GaInS2Te (space group #9) | r²SCAN | electron effective mass 0.27 electron masses
Ga2MgO4 (space group #63) | LDA | electron effective mass 0.26 electron masses
Ge7SSe5Te (space group #160) | PBEsol | electron effective mass 0.13 electron masses
As4GaIn4Sb (space group #160) | HSE06 (remark: doubtful: the gap is so narrow that the bands may be inverted) | electron effective mass 0.02 electron masses
AsBa2Cd4P2Sb (space group #107) | mTASK | electron effective mass 0.21 electron masses
Ga2InN5Sc2 (space group #107) | MS1 | electron effective mass 0.09 electron masses
AlO3Pb (space group #162) | LAK | electron effective mass 0.15 electron masses
Ba3GeO5 (space group P-43m) | HSE12 | electron effective mass 0.40 electron masses
Na2RuI6 (space group R-3) | HSE06 | electron effective mass 1.03 electron masses
Cs4RbCuO2Se (space group P4/mmm) | r²SCAN+D4 | electron effective mass 0.54 electron masses
AsKNa2 (space group #225) | PBEsol | electron effective mass 0.07 electron masses
CdLiRbS2 (space group #156) | MS1 | electron effective mass 0.25 electron masses
As4CdP4Zn3 (space group #1) | r²SCAN | electron effective mass 0.24 electron masses
GaLiPdZr (space group #216) | WC | electron effective mass 1.12 electron masses
BaS5Sr4 (space group #139) | rSCAN | electron effective mass 0.45 electron masses
Cu3NaSe2 (space group #164) | mBJ | electron effective mass 0.42 electron masses
Ca4O12PbZr3 (space group #229) | HSE06 | electron effective mass 0.36 electron masses
Be2Li3NaS3Te (space group #8) | r²SCAN+rVV10 | electron effective mass 0.76 electron masses
Br2ClY (space group #1) | r²SCAN+D3(BJ) (remark: doubtful) | electron effective mass 1.82 electron masses
Ag2Bi2K3Rb (space group #6) | r²SCAN+rVV10 | electron effective mass 0.19 electron masses
AgGeInS2Te2 (space group #5) | PBEsol | electron effective mass 0.43 electron masses
Cl4Rb3Tl (space group #139) | mTASK | electron effective mass 0.73 electron masses
F7InLuY (space group #38) | r²SCAN | electron effective mass 1.01 electron masses
AlIn2N4Sc (space group #12) | PBEsol | electron effective mass 0.19 electron masses